Crystal; Space group; Method; Remark; Largest atomic moment [μB]; Magnetisation [T]; Size of the spin polarisation at Fermi level [%]; Lead of parallel spins over the best other order [meV per magnetic atom]
Al2Ga2Ni11Fe; P4/mmm; DFT-r2SCAN; -; 2.91; 0.39; 59; 96
Fe13Al4Si9; P4/m; DFT-r2SCAN; the magnetic order is undecided; 1.07; 0.04; 25; 0.0